Calculated properties

Calculations on PdGa₄Al [No. 140] with r2SCAN yield a spectral width of the indefinite-permittivity range of 0.00 eV and an absorptive part ε_2 of the interband dielectric function averaged from 800 to 2500 nm of 56.